DFT results

CoTa4P (space group P4/mcc), (101) face, film thickness 3.8 Å by r²SCAN+rVV10 → calculated Eg 0.00 eV
chalcopyrite CdSiP2, vanadium-for-Cd substitution, 1 in every 10 substituted by HSE06 (remark: doubtful: it includes the strain energy of another functional's geometry) → substitution energy E_sub -0.38 eV
Y6As5S (space group C2/m), neutral vacancy on the Y sublattice (site 1 of 2), calculated in a cell of 36 atoms by HSE06 → DOS within ~0.4 eV of EF 0.081 states/eV per atom
ScNi2Al3 (space group P63/mmc), Cu substituting for Ni, 1 in 16 by HSE06 (remark: doubtful: it includes the strain energy of another functional's geometry) → substitution energy E_sub 1.03 eV
Hf6CN2 (space group P-31m), neutral native C interstitial, calculated in a cell of 27 atoms by r²SCAN → maximum displacement of a host atom from its unrelaxed position 0.110 Å
Hg2TeO4 (space group P2/c) by rev-vdW-DF2 → V/N 19.2 Å^3/atom
Ga5CoU (space group P4/mmm), Ni-for-Co substitution, 1 in every 4 substituted by HSEsol → DOS within ~0.4 eV of EF 0.438 states/eV per atom
Pd3ZrGe2 (space group Pmc2_1), Hf-for-Zr substitution, 1 in every 4 substituted by r²SCAN+SOC (remark: doubtful: it includes the strain energy of another functional's geometry) → substitution energy E_sub 0.26 eV
Al7Ag2La3 (space group R-3m), Pb-for-Ag substitution, 1 in every 8 substituted by PBEsol → DOS within ~0.4 eV of EF 0.405 states/eV per atom
TaH2, film with its surfaces parallel to the (111) planes, thickness ~10 Å, N replacing the outermost H atoms by vdW-DF3-opt2 → DOS within ~0.2 eV of EF 0.443 states/eV per atom
Al5Cr (space group C2/c), Ga-for-Al substitution (next to 9 Al and 3 Cr), 1 in every 30 substituted by PBEsol → DOS within ~0.4 eV of EF 0.370 states/eV per atom
Pt3NiPd2Si4 (space group Amm2) by PBEsol → aggregate compressional wave velocity VP 4.802 km/s, polycrystalline shear wave velocity 2.013 km/s, Debye temperature from elastic constants 283.5 K
SnSi5 (space group Cmc2_1), neutral vacancy on the Sn sublattice, calculated in a cell of 36 atoms by HSE06 → DOS within ~0.4 eV of EF 0.126 states/eV per atom
Zn3HgCd2Se6 (space group P3m1), Sb-for-Cd substitution (site 2 of 2), 12.5% Sb-doped by B3LYP → calculated energy gap between occupied and unoccupied states 0.000 eV
phenacite-type Ge3N4, Fe-for-Ge substitution, 1 in every 18 substituted by MS0 (remark: doubtful) → calculated widest DOS gap near the Fermi level EF 0.492 eV
Pt2MoSiGe2 (space group Pmc2_1) by PBEsol → DOS within ~0.4 eV of EF 0.241 states/eV per atom